Simulation summary

We ran transition-state theory on optB88-vdW//r2SCAN+rVV10 on the reaction Mo(CO)5* + H2 → Mo(CO)5(H2) (which leaves the surface) on amorphous SiO2 with 4.1 OH per nm², carrying the product of Mo(CO)6 → Mo(CO)5* + CO (1.45 nm² cell, gas at 10 Pa) (remark: not checked against measurements; one patch of a glass that a learned potential made; the slab has a lower form) and found that its Arrhenius activation energy of the surface reaction starting from the adsorbed state at 250 °C is 0.46 eV, its log10 of the rate constant from the adsorbed state in s⁻¹ at 250 °C is 6.2, its log10 of the rate constant of the reverse reaction in s⁻¹ at 250 °C is 11.1, its −kB d ln k_des/d(1/T) of the gaseous product at 250 °C is 0.85 eV, its log10(k_des/s⁻¹) of the gaseous product at 250 °C is 9.8 and its lg of the reactive collision probability at the surface at 250 °C is -6.3. When a C atom (in C3H9Si; bonded to 3 H and Si) of reacted SiHMe3 (split into C3H9Si (on Ru) and H (on Ru)) on clean Ru(0001) (coverage 0.99 per nm²) is calculated with r2SCAN on r2SCAN+rVV10 geometries (remark: other products may be lower), the C Bader charge (ground state) is -0.66 e, the Q_Bader of C (final state, incl. core-hole charge) is -1.37 e and the core-hole-induced increase in the adsorbate's Bader electron count (overestimates CT) is 0.56. When the reaction 2 N(surface) + 3/2 O2(g) → 3 O(surface) + N2(g) on initially clean β-Si3N4(10-10) surface with 2 N replaced by 3 O at each of 0.8 sites per nm² (1.32 nm² cell) is calculated with RPBE//r2SCAN+rVV10 (remark: not checked against measurements; a rebuilt layer, which a real surface needn't reach), the mean energy change of the reaction on going from zero to this coverage is -11.99 eV. When a 4-layer-thick WS2 film with an AbA–CaC–AcA–CaC stacking pattern (sites lettered from the bottom, anions in capitals) is calculated with rev-vdW-DF2 with spin-orbit coupling (remark: not checked against measurements), the difference in mean electrostatic potential at the atomic sites (layer 2 minus layer 1, counted from the bottom) is 67.7 mV, the difference in mean electrostatic potential at the atomic sites (layer 3 minus layer 2, counted from the bottom) is -0.2 mV and the difference in mean electrostatic potential at the atomic sites (layer 4 minus layer 3, counted from the bottom) is -8.1 mV. We ran PBE0-D3(BJ)//ωB97X-D3(BJ) on the gas-phase dissociation ZrMeF3 → ZrMeF2 + F (remark: not checked against measurements) and found that its BDE at 0 K is 6.71 eV. When the Langmuir–Hinshelwood step MoO2Br2* + Si(CH3)3* → MoO2Br* + SiBr(CH3)3* on Mo(110) is calculated with RPBE//rev-vdW-DF2 (remark: this method puts whole depositions too far uphill), the ΔE of reaction with adsorbates at infinite separation is 0.92 eV. We ran LC-ωPBE-D3(BJ)/SMD//B3LYP-D4 on the aqueous cleavage of the Ga-O bond of Ga(OH)F(H2O)-OGa(OH)2(H2O) (a cluster model of Ga2O3) by H2O2 (keeping its O-O bond) (3 further explicit waters, etchant at 1 mol/L, a path on which the metal first binds the new group) (remark: this method missed its lab check; the metal has fewer neighbors than in many solids, so may react far more easily than its film; the metal may hold too few waters; ωB97M-V's barriers on metals are below measured ones; forms with a further bridge, which can be much lower, were left out) and found that its free energy of activation ΔG_act (25 °C, max. rise from reactants or any prior minimum) is 48.0 kJ mol⁻¹ and its log10 of the Eyring rate constant per bond (s⁻¹) at 25 °C and 1 M etchant is 4.4. We ran r2SCAN on an O atom (bonded to 1 In, 2 Ga and 1 Zn; 3.81 Å from the defect) at an O vacancy (charge 0; the missing O was bonded to 3 In and 1 Ga; nearest metals Ga at 1.7 Å, In at 2.2 Å, In at 2.5 Å, In at 2.6 Å and Zn at 3.1 Å) in amorphous 1:3:2 indium-gallium-zinc oxide (remark: such values missed their lab check; a learned potential made the glass) and found that its C_Q(¹⁷O) is 2.99 MHz and its asymmetry parameter of the nuclear quadrupole interaction is 0.68.